First-principles data

| compound | space group | system | theory | maximum distance from Ta to its first-shell neighbors [angstrom] | strain perpendicular to the (100) plane [%] |
|---|---|---|---|---|---|
| tantala | No. 59 | -1% (100) biaxial strain | DFT-PBEsol | 2.179 | 0.708 |